First-principles data

Compound & Symmetry & Case & Functional & Remark & Result \\
\hline
Sn2Ge3Si3 & P3m1 & In substituting for Sn (next to 1 Ge and 3 Si), 25% In & DFT-r2SCAN & doubtful & net magnetic moment of the simulation cell (spin only) 0.265 Bohr magnetons; largest on-site spin moment 0.043 Bohr magnetons \\
rhombohedral YAlO$_{3}$ & R32 & Zn$_{\mathrm{Al}}$, sublattice concentration 1/8 & DFT-PBEsol & - & net magnetic moment of the simulation cell (spin only) 1 Bohr magnetons; largest on-site spin moment 0.082 Bohr magnetons \\
HfO2 & Pca21 & neutral Hf vacancy, 24-atom cell & SCAN & - & net magnetic moment of the simulation cell (spin only) 4 Bohr magnetons; largest on-site spin moment 0.771 Bohr magnetons \\
monoclinic GeSi$_{2}$N$_{4}$ & Cc & neutral V$_{\mathrm{N}}$ (site 3 of 4), 28 atoms per supercell & RPBE & - & net magnetic moment of the simulation cell (spin only) 1 Bohr magnetons; largest on-site spin moment 0.096 Bohr magnetons \\
tausonite (SrTiO$_{3}$) & - & neutral O$_{\mathrm{i}}$, 40 atoms per supercell & DFT-r2SCAN & - & net magnetic moment of the simulation cell (spin only) 2 Bohr magnetons; largest on-site spin moment 1.044 Bohr magnetons \\
orthorhombic BN & Fmm2 & neutral V$_{\mathrm{N}}$, 24 atoms per supercell & DFT (LDA) & doubtful & net magnetic moment of the simulation cell (spin only) 0.436 Bohr magnetons; largest on-site spin moment 0.017 Bohr magnetons \\
monoclinic GaAl$_{2}$B$_{3}$N$_{6}$ & Cm & neutral V$_{\mathrm{B}}$ (site 2 of 3), 36 atoms per supercell & DFT-PBEsol & doubtful: the moment doesn't fit the electron count, so bands are partly filled on this k-mesh & net magnetic moment of the simulation cell (spin only) 0.804 Bohr magnetons; largest on-site spin moment 0.285 Bohr magnetons \\
hexagonal MgS & P6$_{3}$mc & P$_{\mathrm{S}}$ (site 4 of 4), sublattice concentration 1/24 & DFT-PBE & - & net magnetic moment of the simulation cell (spin only) 1 Bohr magnetons; largest on-site spin moment 0.587 Bohr magnetons \\
BAs & - & neutral V$_{\mathrm{As}}$ in a sheet, 32 atoms per supercell & RPBE+D3 & - & net magnetic moment of the simulation cell (spin only) 1 Bohr magnetons; largest on-site spin moment 0.922 Bohr magnetons \\
BaMn2Sb2 & I4/mmm & Sr substituting for Ba, 1 in 5 & DFT-PBE & doubtful & net magnetic moment of the simulation cell (spin only) 0.000 Bohr magnetons \\
α-CaH$_{2}$ & - & Lu$_{\mathrm{Ca}}$, sublattice concentration 1/8 & HSEsol & doubtful & net magnetic moment of the simulation cell (spin only) 0.499 Bohr magnetons; largest on-site spin moment 0.046 Bohr magnetons \\
GeSiO4 & C2221 & Bi substituting for Ge, 1 in 4 & PBE+D3 & - & net magnetic moment of the simulation cell (spin only) 1 Bohr magnetons; largest on-site spin moment 0.278 Bohr magnetons \\